At the r2SCAN+rVV10//rev-vdW-DF2 level, C2H5 adsorbed on Ru(0001) precovered with 0.6 cymene per nm² (1.59 nm² cell, cymene: p-cymene) (remark: the same calculation in rev-vdW-DF2 missed its lab check on clean surfaces; the clean surface's cell may differ in width) shows a shift in adsorption energy vs. the clean surface (positive if weaker) of 0.10 eV.